First-principles data

Compound, Symmetry, System, measured, Theory, Result
monoclinic ZnNbVO₆, Cm, under uniaxial strain of +1% in the [100] direction, -, r²SCAN, calculated minimum direct band gap 2.598 eV
monoclinic Si₃CSe₈, C2, -, -, vdW-DF2, calculated minimum direct band gap 1.469 eV
HgCuO, P21/m, on the lattice of InCuO, -, HSE, calculated minimum direct band gap 0.818 eV
orthorhombic Ca₃ZnO₄, Amm2, -, -, GW (G0W0 from r²SCAN), calculated minimum direct band gap 4.242 eV; 50th-percentile optical transition energy 10.03 eV
GeBiSbTe4, Cm, -, "GeBiSbTe4 (trigonal, R-3m): band gap 0.2 eV", HSE, calculated minimum direct band gap 0.556 eV
triclinic AlGa₃Sn₄O₁₄, P1, -, -, HSE12s, calculated minimum direct band gap 3.707 eV
triclinic C₁₃H₁₂N₂O₂, P-1, "+2.4% (001) biaxial strain, out-of-plane dimension fixed", -, HSE06+D3, calculated minimum direct band gap 3.752 eV; hole conductivity effective mass (directional harmonic mean) 5.073 mₑ; energy relative to the unstrained structure -0.109 meV per atom; mean in-plane stress σ∥ (positive = tensile) 0.396 GPa
monoclinic Pb₃S₂Br₂, C2/m, -, -, HSE, calculated minimum direct band gap 1.912 eV
SnGe3Se2Te2, R3m, -1.5% uniaxial strain along [1-100], -, HSE, calculated minimum direct band gap 0.729 eV
spinel magnesium orthogermanate, -, -, "Mg2GeO4 (spinel, Fd-3m): optical gap 5.1 eV (film, spectroscopic ellipsometry)", DD-RSH-CAM, calculated minimum direct band gap 7.228 eV
PbCd2STe2, Imm2, -, -, SCAN, calculated minimum direct band gap 1.455 eV
monoclinic MgTe₂O₅, C2/c, -, -, r²SCANh, calculated minimum direct band gap 3.777 eV